First-principles data

AgMnF4 in No. 109; r2SCAN+U shifted to the HSE06 gap; n(E ⊥ c) at 589 nm: 1.93; refractive index for 589 nm light polarised parallel to the c-axis: 1.89
Ti2Ir2Cu2GaAl in No. 115; r2SCAN meta-GGA; closest Ir–Al contact distance: 2.61 angstrom; closest Ti–Ir contact distance: 2.61 angstrom; closest Ti–Cu contact distance: 2.62 angstrom; closest Cu–Ga contact distance: 2.63 angstrom
KVMoF6 in No. 149; r2SCAN+U shifted to the HSE06 gap; refractive index extrapolated to infinite wavelength: 1.48; ε_inf: 2.20; 589 nm refractive index: 1.50; static electronic birefringence: 0.035; 589 nm birefringence: 0.042; Abbe value: 44
C8H12CuN6O8 in P21/c; HSE06 hybrid DFT; calculated lowest direct bandgap: 4.37 eV
Sc5Rh6In in No. 71; r2SCAN meta-GGA; absorption cross section per particle volume (C_abs/V) for a small sphere immersed in water, 400 to 700 nm: 20 μm²/μm³; absorption cross section per particle volume (C_abs/V) for a small sphere immersed in water, 700 to 1350 nm: 5.5 μm²/μm³
Ba3Al3As5 in No. 167; r2SCAN+rVV10; m* of holes parallel to the (001) plane: 1.4 m₀; hole effective mass along the c axis: 2.2 m₀
Cs4NaNp3O12 in I4/mmm; r2SCAN+U; ⟨q_Bader⟩(Cs): 0.85 e; ⟨q_Bader⟩(Na): 0.91 e; ⟨q_Bader⟩(Np): 2.85 e; ⟨q_Bader⟩(O): -1.07 e
ZrCuSiAs-type LaZnAsO; r2SCAN meta-GGA; stiffness coefficient c11: 172 GPa; stiffness coefficient c12: 37.0 GPa; stiffness coefficient c13: 44.2 GPa; stiffness coefficient c33: 99.8 GPa; stiffness coefficient c44: 33.1 GPa; stiffness coefficient c66: 45.4 GPa
MgRh3In2 in No. 65; r2SCAN meta-GGA; absorption cross section per particle volume (C_abs/V) for a small sphere immersed in water, 400 to 700 nm: 19 μm²/μm³; absorption cross section per particle volume (C_abs/V) for a small sphere immersed in water, 700 to 1350 nm: 5.9 μm²/μm³
Li2Ge3I8 in No. 12; r2SCAN+rVV10; formation energy per atom: -0.6 eV/atom
CsThSe2F in No. 11; r2SCAN+rVV10; principal EFG component V_zz at the Cs site: 1.62 ×10²¹ V/m²; Cs quadrupolar asymmetry parameter η_Q: 0.86; magnitude of C_Q(Cs): 0.134 MHz; highest zero-field quadrupole resonance frequency of the Cs nuclei: 0.026 MHz; principal EFG component V_zz at the Th site: 19.0 ×10²¹ V/m²; Th quadrupolar asymmetry parameter η_Q: 0.99
IrNb3S8 in No. 12; r2SCAN+rVV10; ⟨q_Bader⟩(Ir): 0.53 e; ⟨q_Bader⟩(Nb): 1.88 e; ⟨q_Bader⟩(S): -0.77 e